{"compound": "baddeleyite (ZrO2)", "system": "V_O-Y_Zr associate, charge 0, spin 1/2, on the O site with 3 Zr at a mean 2.09 Å, about C1 symmetry, nucleus: Zr with 7 O at 2.06 to 2.27 Å, 3.4 Å from the atom with the most spin", "method": "r²SCAN on HSE06 geometries", "remark": "hardly checked against measurements for such a metal; much of the isotropic part may be the PAW potential's error; the isotropic part is numerically unsure by about 3 MHz; the orbital term is left out, and may be large; the isotropic part lacks core polarization; in a test radical the isotropic part was over 25% off the all-electron value", "isotropic component of the ⁹¹Zr hyperfine tensor [MHz]": -7.65}